With HSE06 on r²SCAN geometries, we obtain for an O atom (bonded to 3 In; 3.07 Å from the defect) at an O vacancy holding one H (charge -1; as H on metal; the missing O was bonded to 4 In; nearest metals In at 1.9 Å, In at 1.9 Å, In at 2.2 Å, In at 2.7 Å and In at 3.9 Å) in amorphous In-Ga-Zn oxide (In:Ga:Zn = 4:1:1) (remark: such values missed their lab check; a learned potential made the glass; it may ionize in a larger cell; metals trap two of the electrons, and in HSE06 such forms are almost never as stable as charge +1) a ¹⁷O C_Q of 5.58 MHz.
Calculations on gaseous Zr(GeH3)(NMe2)3 (name: tris(dimethylamido)(germyl)zirconium) with G0W0@ωB97X-D3(BJ)//ωB97X-D3(BJ) (remark: not checked against measurements) yield a binding energy of the occupied level numbered 1 from the HOMO, degenerate sets counted once of 8.1 eV, a binding energy of the occupied level numbered 2 from the HOMO, degenerate sets counted once of 8.6 eV, a binding energy of the occupied level numbered 3 from the HOMO, degenerate sets counted once of 10.7 eV, a binding energy of the occupied level numbered 4 from the HOMO, degenerate sets counted once of 11.2 eV, a binding energy of the occupied level numbered 5 from the HOMO, degenerate sets counted once of 13.2 eV and a binding energy of the occupied level numbered 6 from the HOMO, degenerate sets counted once of 14.0 eV.
Calculations on a Zn atom (with a share of the trapped electrons; neighbours O at 1.95, 2.08 and 2.39 Å; nearest metal Ga at 2.36 Å; 2.25 Å from the defect) at interstitial H (charge -1; as a hydroxyl; nearest metals Zn at 2.2 Å, Ga at 2.6 Å, Ga at 2.7 Å, Ga at 2.8 Å and Ga at 2.9 Å) in a-GaZnO (Ga:Zn = 5:1) with r²SCAN (remark: a learned potential made the glass; metals trap two of the electrons; includes a lasting rearrangement of the glass) yield a sphere-projected s population difference for the same atom (defective minus defect-free) of 0.13.
With harmonic transition-state theory on rev-vdW-DF2, we obtain for H<sub>2</sub>O(ads) → OH(ads) + H(ads) on Mo(321) at a N(CH<sub>3</sub>)<sub>2</sub> precoverage of 3.6 nm⁻² (1.11 nm² surface supercell) (remark: this method missed its lab check on clean surfaces' barriers; any barrier to entering the layer is left out) a log10(reaction probability per collision from the gas) at 300 °C, site blocking by the layer ignored of -0.3.
With optB88-vdW//rev-vdW-DF2, we obtain for CH3CHCHCH2 adsorbed on Rh(100) (remark: the same calculation in rev-vdW-DF2 missed its lab check) a formation energy ΔE<sub>f</sub> with respect to gaseous CH<sub>4</sub> and H<sub>2</sub> of 1.95 eV.
With HSEsol, we obtain for a pair made of an iron-on-gallium substitution and a calcium-on-gallium substitution in wurtzite gallium(III) nitride (space group #186) (ground-state structure at each charge state q) (remark: not checked against measurements) a defect relaxation volume for q = 0 of 9.9 Å3, a slope of the defect formation energy versus biaxial strain in the (001) plane (tensile positive) for charge state 0 of -251 meV/%, a strain derivative of the defect formation energy for uniaxial stress along [100] (tensile strain positive), charge state 0, minimum over defect orientations of -89 meV/% and a strain sensitivity of the defect formation energy under [100] uniaxial tensile stress, signed maximum over orientations (q = 0) of -82 meV/%.
With LAK on r²SCAN geometries, we obtain for an O atom (bonded to 2 In and 2 Zn; 1.93 Å from the defect) at interstitial H (charge -1; as a hydroxyl; nearest metals Zn at 2.5 Å, Zn at 2.6 Å, Zn at 2.7 Å, Zn at 2.7 Å and Zn at 2.8 Å) in amorphous In-Zn oxide (In:Zn = 1:3) (remark: such values missed their lab check; a learned potential made the glass; it may ionize in a larger cell; metals trap two of the electrons, and in HSE06 such forms are almost never as stable as charge +1; includes a lasting rearrangement of the glass) a ¹⁷O C_Q of 2.92 MHz.
Calculations on the band of the skeletal bend at CH bonded to two C and Ru (mixed with the bend of CH bonded to two C and Ru; skeletal bend at Ru bonded to five C and two O; one mode per cell) at the reacting site before the step O-H* + O-Ru(EtCp)* → (O)2Ru* + EtCpH (earlier: Ru(EtCp)(dmpd) binds at O-H and loses dmpd as Hdmpd; dmpd = 2,4-dimethylpentadienyl) on a-SiO<sub>2</sub> terminated by OH at an areal density of 4.1 nm⁻² (1.5 nm² supercell) with rev-vdW-DF2 (remark: not checked against measurements; one small patch, and a learned potential made the glass) yield an infrared band strength per cell for out-of-plane polarisation of 0.1 km/mol.
With HSE06 ΔSCF on r²SCAN+rVV10 geometries, we obtain for a B atom (in B2H6; bonded to 4 H, and to Al of the surface) of reacted B2H6 (rearranged) on bare, unpassivated (10-10) AlN (θ = 1.08 nm⁻²) (remark: its lab check passed, but had no case like this; other products may be lower) a B 1s binding energy (referenced to the vacuum level of the adsorbate-free surface, calibrated to one measured line) of 194.19 eV.
Calculations on I randomly substituted for Ru in hexagonal Ru (ruthenium metal) (space group #194) (c = 3.1/100 per lattice site, no phonons, direction-averaged) with r²SCAN + Kubo-Greenwood on PBEsol geometries yield a residual electrical resistivity of 31.0 uOhm cm and a ratio of residual resistivity ρ<sub>0</sub> to defect content of 9.9 μΩ cm per % of sites.
With GGA-PBEsol, we obtain for the band of the antisymmetric Si-C stretch of CH3 bonded to Si (mixed with the rock of CH3 bonded to Si; 2 modes per cell) at the reacting site after the step O-H* + SiMe3(NMe2) → O-SiMe3* + HNMe2 on hydroxylated monoclinic HfO2(001), with 7.6 bridging OH per nm² (1.1 nm² cell) (remark: such values missed their lab check in r2SCAN+rVV10; the product may have lower forms) an ω<sub>harm</sub> (intensity-weighted mean) of 659 cm⁻¹.
Calculations on a surface O atom (bonded to Ga, and to Zr of the adsorbate; 0.5 Å below the adsorbate-free surface's top heavy atom) beside the adsorbed product of the step O-Zr(NMe2)3* + H2O → O-Zr(NMe2)2(OH)* + HNMe2 (earlier: Zr(NMe2)4 binds at O-H and loses NMe2 as HNMe2) on InGaZnO<sub>4</sub> (amorphous, 6.9 surface OH per nm²) (θ = 0.86 nm⁻²) with r²SCAN on r²SCAN+rVV10 geometries (remark: one small patch, and a learned potential made the glass; the surface is metastable, as it has a lower form; the product may have lower forms) yield a Q<sub>Bader</sub> of O (ground state) of -1.25 e and a QTAIM charge of O in the presence of the core hole, including the hole's charge of -0.76 e.
With GGA-PBEsol, we obtain for the band of the bend of CH bonded to two C, Ir and Pt (the 3rd highest in wavenumber of 4 such; one mode per cell) at the reacting site after the step Pt(MeCp)Me3 → C9H15Pt* + H* (Pt(MeCp)Me3 dissociates at a C-H bond of the ring's methyl) on Ir(111) with a (2×2) O adlayer at quarter-monolayer coverage in fcc hollows (1.0 nm² supercell) (remark: not checked against measurements; the product may have lower forms) an infrared band strength per cell for out-of-plane polarisation of 1.4 km/mol.
With PBEsol on HSE06 geometries, we obtain for a pair made of an yttrium-on-hafnium substitution and a silicon-on-hafnium antisite in zircon-type hafnium orthosilicate (charge 0, spin 1/2, about Cs symmetry, nucleus: Y with 8 O at 2.20 to 2.50 Å, part of the defect, 2.5 Å from the atom with the most spin) (remark: a lower, rearranged state exists; the isotropic part lacks core polarization) an isotropic part of the ⁸⁹Y hyperfine tensor of 2.36 MHz and an Y-89 axial HFCC b (A∥ = a<sub>iso</sub> + 2b) of 0.00 MHz.
With r²SCAN, we obtain for P63mc AlN containing 1.3×10²¹ cm⁻³ of P_N substitutional defects (2.78% of N sites) (periodically doped with neutral impurities, r2SCAN cell parameters from before doping, excluding SOC) (remark: not checked against measurements) a doping-induced conduction band edge shift (aligned at the host cores) of 0.012 eV, a Bloch spectral weight of the CB edge of 92 % and a P contribution to the conduction band minimum of 0.8 %.
With HSE06, we obtain for F on N's site with added H near the interface of Si3N4 on the polar faces of GaN (6.1 Å deep in GaN, interface 1, Ga-face (0001) GaN/Si<sub>3</sub>N<sub>4</sub>) (remark: one site in one model; not checked against measurements) a H dissociation energy to an interstitial site 4.9 Å into GaN, E<sub>F</sub> at E<sub>V</sub> of GaN (positive if bound) of -0.63 eV, a binding energy of H (positive for bound) referenced to the H interstitial 4.9 Å deep in GaN, E<sub>F</sub> at midgap of GaN of -0.63 eV and an E<sub>b</sub> (positive = bound) vs. H_i at 4.9 Å depth in GaN, E<sub>F</sub> = E<sub>CBM</sub> of GaN of 1.22 eV.
With r²SCAN on HSE06 geometries, we obtain for a pair made of an oxygen monovacancy and a lanthanum-on-aluminum substitution in alpha-aluminum oxide (charge -1, spin 1/2, about C1 symmetry, nucleus: O with 3 Al at 1.79 to 1.90 Å and 1 La at 2.45 Å, 2.45 Å from the atom with the most spin) a C<sub>Q</sub>(¹⁷O) of 2.74 MHz and an integrated spin magnetization in the atom's Voronoi volume of 0.048 electrons.
With LC-ωPBE-D3(BJ)/SMD//B3LYP-D4, we obtain for the aqueous cleavage of the Si-Si bond of SiF3-SiH2BH3⁻ (a cluster model of boron-doped silicon) by F⁻ (3 further explicit waters, etchant at 1 mol/L, associative path) (remark: this method missed its lab check; continuum solvation is poor at so high a charge) a Gibbs free energy of the reactant complex relative to the separated reactants at 25 °C of 43.4 kJ mol⁻¹, a ΔG(separated reactants → intermediate adduct) at 25 °C of 21.6 kJ mol⁻¹, a Gibbs energy of the second transition state relative to the separated reactants (Si-O forms, Si-Si breaks and H transfer, 25 °C) of 139.1 kJ/mol and a relative Gibbs energy of the post-reaction complex (25 °C, separated reactants as zero) of -91.4 kJ mol⁻¹.
Calculations on polar orthorhombic (Pca21) ZrO2 with La on 6.25% of the cation sites and compensating vacancies on 1.56% of the O sites ((001) film at -3% biaxial strain, one quasi-random Zr30La2O63 cell, uniform polarization reversal with oxygen crossing the cation planes, through Pbcm) with r²SCAN+rVV10 yield an average anion displacement during polarization switching, measured against the cations of 0.672 Å and an effective charge of an anion over its travel of -1.94 e.
With PBEsol on r²SCAN geometries, we obtain for bismuth diffusion by exchange with a vacancy in hexagonal TiB<sub>2</sub> (titanium diboride) (space group #191) (substitutional on the Ti site, paired with a Ti vacancy, chemical potentials limited by the elemental phases or spontaneous vacancy formation, competing compounds neglected) (remark: the same calculation in r2SCAN missed its lab check; may not be converged with the cell's size; an upper bound; diffusion in real samples may be far faster) a diffusion activation energy at the equilibrium vacancy concentration under Ti-rich conditions of 10.52 eV and a diffusion activation energy at the equilibrium vacancy concentration under B-rich conditions of 7.13 eV.
Calculations on interstitial Au in zinc-blende GaAs (space group F-43m) (net spin 1 μB at charge 0 and 0 μB at charge -1, in a metastable form at charge -1) with HSE06 (remark: one charge is never the lowest (negative U); other motions may carry the capture; such barriers missed their lab check, and real ones can be far lower) yield a Marcus hole-capture barrier, q = -1 of 0.38 eV.
Calculations on Ru on Si's site in 4H-SiC (space group P63mc) (4H polytype, hexagonal (h) Si site, charge +1, 1 unpaired electron) with r²SCAN (remark: rough, as its electronic state depends on the k-points) yield a d(Ru–C) for the 3 closest C atoms of 1.97 Å and a 4th shortest Ru–C interatomic distance of 1.98 Å.
With BEEF-vdW on rev-vdW-DF2 geometries, we obtain for an ordered monolayer of the thiol C11H24S (R-SH → RS* + ½ H2, R = undecyl) on bare Al(111) (remark: this kind of calculation missed its lab check) a SAM packing density with the lowest energy per adsorbate (3.63 vs 4.15 vs 4.84) of 3.63 molecules/nm².
With optB88-vdW//rev-vdW-DF2, we obtain for the reaction Al(N(CH3)2)2(Me-amd)* → Al(N(CH3)2)2* + Me-amd* on Al/Cu-terminated η2-CuAl(001) (axes b < c < a) (Me-amd: N,N'-dimethylacetamidinate) (remark: this method puts whole depositions too far uphill) a reaction energy E<sub>rxn</sub>, non-interacting separate adsorbates of -0.64 eV.
With r²SCAN ΔSCF on r²SCAN+rVV10 geometries, we obtain for a C atom (bonded to 2 C and F) of intact adsorbed hexafluorobutadiene on adsorbate-free β-Si<sub>3</sub>N<sub>4</sub>(0001) (θ = 0.67 nm⁻²) (remark: not checked against measurements; the surface is metastable, as it has a lower form; at best metastable, as a reacted form is lower) an initial-state part of the C 1s shift (relative to C bonded to 2 C and F in gaseous C4F6) of 1.30 eV.
Calculations on the product complex of the gas-phase silylation Sc(Me-amd)3 + SiH4 → Sc(Me-amd)2(SiH3) + HMe-amd (singlet; HMe-amd: N,N'-dimethylacetamidine, Me-amd: N,N'-dimethylacetamidinate) with PW6B95-D3(BJ)//ωB97X-D3(BJ) (remark: not checked against measurements) yield an enthalpy relative to the separated reactants at 298 K of 57.6 kJ mol⁻¹.
Calculations on a pair made of an yttrium-on-germanium substitution and a fluorine-on-oxygen substitution in quartz-type germania (charge +1, spin 1/2, about C1 symmetry, nucleus: O with 1 Ge at 1.80 Å and 1 Y at 2.63 Å, with the most spin) with r²SCAN on HSE06 geometries yield a C<sub>Q</sub>(¹⁷O) of -13.5 MHz and an integrated spin magnetization in the atom's Voronoi volume of 0.895 electrons.
With HSE06, we obtain for a C atom (bonded to 1 C at 1.55 Å and 3 Si at 1.89 to 1.94 Å; bonded to the added C; 1.3 Å into the 4H-SiC from the interface) at C on Si's site (charge -1; spin moment 1 μB; 2.3 Å into the 4H-SiC from the interface) in a stack of SiO<sub>2</sub>/4H-SiC(1-100) interface (remark: one small model of the interface) a net charge on C from ground-state IAO population analysis of -0.81 e.
Calculations on oxygen interstitial near the heterointerface of an amorphous HfO<sub>2</sub> film on amorphous InGaZnO<sub>4</sub> (6.1 Å into the amorphous InGaZnO4 from interface 1, bonded to 1 In + 1 O + 1 Zn at charge 0, bonded to 3 Ga + 1 In at charge -2) with TASK (remark: one site in one model; a metastable level in HSE06; the same calculation in HSE06 missed its lab check) yield a defect level (0/-1) above E<sub>V</sub> of a-InGaZnO<sub>4</sub> of 1.47 eV.
Calculations on a Zn atom (neighbours O at 1.95, 1.96 and 1.99 Å; nearest metal Zn at 2.86 Å; 1.96 Å from the defect) at an O vacancy with one H 2.1 Å away (charge 0; as H on metal; the missing O was bonded to 4 Zn; the metals nearest to the vacant site are Zn at 1.9 Å, Zn at 2.0 Å, Zn at 2.1 Å, Zn at 2.4 Å and Zn at 2.7 Å) in amorphous In-Zn oxide (In:Zn = 1:5) with LAK on r²SCAN geometries (remark: not checked against measurements; a learned potential made the glass; it may ionize in a larger cell; the isotropic part lacks core polarization; this form is never the stable one in HSE06) yield an A<sub>iso</sub>(⁶⁷Zn) of 159 MHz, a smallest-magnitude principal component of the zinc-67 hyperfine interaction of 151 MHz, a zinc-67 principal hyperfine parameter A of intermediate magnitude of 152 MHz and a principal ⁶⁷Zn HFCC (largest in magnitude) of 174 MHz.
Calculations on a near-interface hydrogen interstitial in a-HfO<sub>2</sub>/ML-WSe<sub>2</sub> (depth 0.4 Å in 1L-WSe<sub>2</sub> (from interface 2), 1 O neighbours at q = +1, 1 Hf neighbours at q = -1) with HISS (remark: one site in one model; its depth differs with its charge; the same calculation in HSE06 missed its lab check) yield an effective correlation energy U for defect charge q = 0 of -2.84 eV.
Calculations on an O atom (of a hydroxyl; neighbours Ga at 1.90 Å (which has 4 O), In at 2.61 Å (6 O); H at 0.984 Å; 0.98 Å from the defect) at interstitial H (charge +1; as a hydroxyl; nearest metals Ga at 2.4 Å, In at 2.6 Å, In at 2.7 Å, In at 2.8 Å and In at 3.1 Å) in amorphous multicomponent oxide with In, Ga and Zn cations in a mole ratio of 2:1:3 (broadening width 1 eV, energies corrected to reproduce the experimental peak in ZnO) with LAK with a full core hole on r²SCAN geometries (remark: such values missed their lab check; a learned potential made the glass) yield an oxygen K-edge XAS onset (0.25 Mb cross-section threshold) of 533.12 eV, a centroid energy of the O K-edge absorption spectrum between 528 and 548 eV of 539.24 eV, an energy position of peak 1 of 3 in the O K-edge X-ray absorption near-edge structure of 537.2 eV, an energy position of oxygen K-edge XANES peak 2 of 3 of 539.4 eV and an energy of the 3rd of 3 peaks in the O K-edge XAS spectrum of 546.7 eV.